{"formula": "amorphous InGaZnO4 (cooled at 270 K/ps)", "case": "O vacancy (charge +1; the missing O was bonded to 3 In and 1 Ga; nearest metals In at 2.1 Å, In at 2.3 Å, Ga at 2.7 Å, In at 2.8 Å and In at 3.6 Å)", "xc": "HSE06 on r2SCAN geometries", "remark": "not checked against measurements; a learned potential made the glass; it may ionize in a larger cell; this form is never the stable one in HSE06", "RMS field spread σ_B of the whole In, Ga and H EPR hyperfine pattern about its center of gravity [mT]": 576.0, "standard deviation of the full EPR spectrum due to In, Ga and H hyperfine splittings excluding the largest-contributing nucleus [mT]": 32.9, "participation ratio P of the spin distribution (~170-atom cell, whole cell = 1)": 0.027}
{"formula": "amorphous In-Ga-Zn-O (In:Ga:Zn = 5:1:6)", "case": "O vacancy (charge +1)", "xc": "HSE06 on r2SCAN geometries", "remark": "not checked against measurements; a learned potential made the glass; such forms are almost never the stable ones; most sites may ionize in a larger cell", "σ of the entire EPR pattern (In, Ga and H hfs), avg. of 19 sites [mT]": 195.2, "σ of the entire EPR pattern (In, Ga and H hfs), min of 19 sites [mT]": 16.1, "highest root-mean-square width of the overall ESR hyperfine envelope from In, Ga and H nuclei among 19 sites [mT]": 489.1, "1σ spread over 19 sites in the rms width of the full EPR spectrum due to In, Ga and H hyperfine splittings [mT]": 145.9}